First-principles data

Formula, Symmetry, Case, Functional, Remark, Result
tetragonal BaO2, I4/mmm, (001) surface, r2SCAN, -, adsorption energy of H2O on a metal or metalloid ion -0.44 eV; adsorption energy of NH3 on a metal or metalloid ion -0.38 eV; adsorption energy of H2O on a metal or metalloid ion less that of NH3 -0.06 eV
LiGe2VO6, C2/c, "(110) surface, on: cation", r2SCAN+U, -, adsorption energy of H2O on a metal or metalloid ion -1.01 eV; adsorption energy of NH3 on a metal or metalloid ion -1.13 eV; adsorption energy of H2O on a metal or metalloid ion less that of NH3 0.11 eV
Sr2FeTaO6, P21/c, (001) surface, r2SCAN+U, with the H2O split, adsorption energy of H2O on a metal or metalloid ion -1.61 eV; adsorption energy of CO on a metal or metalloid ion less that of H2O 1.05 eV
(100) double perovskite Ba₂InTaO₆ surface, -, -, r2SCAN, with the H2O split, adsorption energy of H2O on a metal or metalloid ion -1.46 eV; adsorption energy of H2O on a metal or metalloid ion less that of NH3 -0.42 eV
CsIn3O5, Pnma, (101) surface, r2SCAN, -, adsorption energy of H2O on a metal or metalloid ion -1.19 eV; adsorption energy of NH3 on a metal or metalloid ion -0.80 eV; adsorption energy of H2O on a metal or metalloid ion less that of NH3 -0.39 eV
(011̄) triclinic Li₃Ni₅O₁₀ surface, "P1, No. 1", -, r2SCAN+U, -, adsorption energy of H2O on a metal or metalloid ion -0.91 eV; adsorption energy of NH3 on a metal or metalloid ion -0.82 eV
(001) tetragonal spinel Mn₂TiO₄ surface, -, -, r2SCAN+U, -, adsorption energy of H2O on a metal or metalloid ion -1.02 eV; adsorption energy of NH3 on a metal or metalloid ion -1.04 eV; adsorption energy of H2O on a metal or metalloid ion less that of NH3 0.02 eV
(110) zinc-blende CoO surface, -, -, r2SCAN+U, -, adsorption energy of H2O on a metal or metalloid ion -1.19 eV; adsorption energy of CO on a metal or metalloid ion -0.97 eV; adsorption energy of CO on a metal or metalloid ion less that of H2O 0.22 eV
(101̄4) rhombohedral CaVO₂ surface, "R3̄m, No. 166", -, r2SCAN, with the H2O split, adsorption energy of H2O on a metal or metalloid ion -1.04 eV; adsorption energy of H2O on a metal or metalloid ion less that of NH3 -0.27 eV
(210) orthorhombic V₃BO₆ surface, "Pnma, No. 62", -, r2SCAN+U, -, adsorption energy of H2O on a metal or metalloid ion -1.33 eV; adsorption energy of NH3 on a metal or metalloid ion -1.51 eV; adsorption energy of H2O on a metal or metalloid ion less that of NH3 0.18 eV
Li3CuFe2O6, C2/m, (11-2) surface, r2SCAN, -, adsorption energy of H2O on a metal or metalloid ion -0.49 eV; adsorption energy of CO on a metal or metalloid ion -0.24 eV
(001) monoclinic Zr₂TiGeO₈ surface, "P2, No. 3", -, r2SCAN, with the H2O split, adsorption energy of H2O on a metal or metalloid ion -1.67 eV; adsorption energy of H2O on a metal or metalloid ion less that of NH3 -0.08 eV
(011̄2) rhombohedral Mn₃WO₆ surface, "R3̄, No. 148", on: cation, r2SCAN+U, with the H2O split, adsorption energy of H2O on a metal or metalloid ion -1.75 eV; adsorption energy of CO on a metal or metalloid ion less that of H2O 1.19 eV
(010) monoclinic Sc₂V₂O₇ surface, "C2/m, No. 12", on: cation, r2SCAN+U, with the H2O split, adsorption energy of H2O on a metal or metalloid ion -2.01 eV; adsorption energy of H2O on a metal or metalloid ion less that of NH3 -0.55 eV
(101) tetragonal TaBO₄ surface, "I4₁/amd, No. 141", -, r2SCAN, with the H2O split, adsorption energy of H2O on a metal or metalloid ion -0.84 eV; adsorption energy of H2O on a metal or metalloid ion less that of NH3 -0.02 eV
(010) monoclinic Sr₂V₃O₉ surface, "Cc, No. 9", -, r2SCAN+U, -, adsorption energy of H2O on a metal or metalloid ion -1.01 eV; adsorption energy of NH3 on a metal or metalloid ion -0.96 eV; adsorption energy of H2O on a metal or metalloid ion less that of NH3 -0.05 eV
(100) tetragonal MgSb₂O₆ surface, "P4₂/mnm, No. 136", -, r2SCAN, with the H2O split, adsorption energy of H2O on a metal or metalloid ion -1.80 eV; adsorption energy of H2O on a metal or metalloid ion less that of NH3 -0.06 eV
(011) triclinic BaV₈O₁₆ surface, "P1̄, No. 2", -, r2SCAN+U, with the H2O split, adsorption energy of H2O on a metal or metalloid ion -1.07 eV; adsorption energy of CO on a metal or metalloid ion less that of H2O 0.55 eV
(011) triclinic Cd₃(BO₃)₂ surface, "P1̄, No. 2", -, r2SCAN, with the H2O split, adsorption energy of H2O on a metal or metalloid ion -1.21 eV; adsorption energy of CO on a metal or metalloid ion less that of H2O 0.92 eV
(010) triclinic Sc₂Si₂O₇ surface, "P1̄, No. 2", -, r2SCAN, with the H2O split, adsorption energy of H2O on a metal or metalloid ion -1.33 eV; adsorption energy of H2O on a metal or metalloid ion less that of NH3 -0.07 eV
(101̄0) hexagonal LuGaO₃ surface, "P6₃cm, No. 185", on: cation, r2SCAN, -, adsorption energy of H2O on a metal or metalloid ion -1.31 eV; adsorption energy of NH3 on a metal or metalloid ion -1.15 eV; adsorption energy of H2O on a metal or metalloid ion less that of NH3 -0.16 eV
(100) monoclinic NaV₂O₄ surface, "C2/c, No. 15", -, r2SCAN+U, -, adsorption energy of H2O on a metal or metalloid ion -1.02 eV; adsorption energy of NH3 on a metal or metalloid ion -0.80 eV; adsorption energy of H2O on a metal or metalloid ion less that of NH3 -0.22 eV
Na2Ni3O5, P-1, (10-3) surface, r2SCAN+U, -, adsorption energy of H2O on a metal or metalloid ion -0.75 eV; adsorption energy of CO on a metal or metalloid ion -0.51 eV; adsorption energy of CO on a metal or metalloid ion less that of H2O 0.23 eV
(001) orthorhombic CuCdVO₄ surface, "Cmcm, No. 63", on: cation, r2SCAN, -, adsorption energy of H2O on a metal or metalloid ion -1.47 eV; adsorption energy of NH3 on a metal or metalloid ion -1.71 eV; adsorption energy of H2O on a metal or metalloid ion less that of NH3 0.24 eV
(100) tetragonal BiNiO₄ surface, "I4₁md, No. 109", -, r2SCAN+U, with the H2O split, adsorption energy of H2O on a metal or metalloid ion -1.42 eV; adsorption energy of CO on a metal or metalloid ion less that of H2O 1.07 eV
(101̄0) trigonal ordered AgIn₀.₅Ga₀.₅O₂ surface, "P3̄m1, No. 164", -, r2SCAN, -, adsorption energy of H2O on a metal or metalloid ion -0.79 eV; adsorption energy of CO on a metal or metalloid ion -0.31 eV; adsorption energy of CO on a metal or metalloid ion less that of H2O 0.48 eV
(310) cubic TiV₂O₄ surface, "Fd3̄m, No. 227", -, r2SCAN+U, with the H2O split, adsorption energy of H2O on a metal or metalloid ion -2.77 eV; adsorption energy of CO on a metal or metalloid ion less that of H2O 0.83 eV
(010) monoclinic Li₄Ni₃Mn₃W₂O₁₆ surface, "Cm, No. 8", -, r2SCAN+U, with the H2O split, adsorption energy of H2O on a metal or metalloid ion -1.63 eV; adsorption energy of H2O on a metal or metalloid ion less that of NH3 -0.45 eV
(101̄) monoclinic BaV₃O₈ surface, "P2₁/m, No. 11", -, r2SCAN+U, -, adsorption energy of H2O on a metal or metalloid ion -0.81 eV; adsorption energy of NH3 on a metal or metalloid ion -0.80 eV; adsorption energy of H2O on a metal or metalloid ion less that of NH3 -0.01 eV
(101̄) beta-Sr₂SiO₄ surface, -, -, r2SCAN, with the H2O split, adsorption energy of H2O on a metal or metalloid ion -1.84 eV; adsorption energy of CO on a metal or metalloid ion less that of H2O 1.56 eV
Fe2TiO5, Cmcm, "(011) surface, on: cation", r2SCAN, -, adsorption energy of H2O on a metal or metalloid ion -1.03 eV; adsorption energy of NH3 on a metal or metalloid ion -1.18 eV; adsorption energy of H2O on a metal or metalloid ion less that of NH3 0.15 eV
YFeW2O8, P-1, (010) surface, r2SCAN+U, -, adsorption energy of H2O on a metal or metalloid ion -0.96 eV; adsorption energy of NH3 on a metal or metalloid ion -1.05 eV; adsorption energy of H2O on a metal or metalloid ion less that of NH3 0.09 eV